Crystal, System, Method, Remark, "Infrared intensity (per cell, field normal to the surface) [km/mol]"
α-cristobalite SiO2(101) with 4.9 single silanols per nm², "band of the bend of CH bonded to two C and Mg (mixed with the C-C stretch of CH bonded to two C and Mg; the 2nd highest in wavenumber of 4 such; 2 modes per cell) at the reacting site after the step O-SiMe3* + MgCp2 → O-Mg(C5H5)* + Si(C5H5)Me3 (earlier: SiMe3(NMe2) binds at O-H and loses NMe2 as HNMe2), 1.6 nm² cell", rev-vdW-DF2, not checked against measurements; the product may have lower forms, 8.8